First-principles data

| Compound | Space group | Case | Functional | Atomic volume [Å³ per atom] |
|---|---|---|---|---|
| Pt3STe4Se | R3 | - | SCAN+rVV10 | 22.6 |
| Li3AuPt2 | P4/mmm | at 3 GPa | HSE06 hybrid DFT | 13.4 |